First-principles data

- Mo(110), with half a layer of O in threefold hollows (2×1), Mo atom (in Cl3MoO; bonded to O and 3 Cl, and to 2 O of the surface) of reacted MoOCl4 (split into Cl3MoO (on Mo and O) and Cl (on Mo)), coverage 0.89 per nm²: r2SCAN+rVV10 (remark: other products may be lower) molybdenum–oxygen bond length 1.65 Å, shortest Mo–Cl bond 2.30 Å, length of the longest molybdenum–chlorine bond 2.46 Å, min. Mo-O bond length (to surface) 2.08 Å, d_max(Mo–O) to the surface 2.35 Å, vertical distance above the highest heavy atom of the adsorbate-free surface 1.8 Å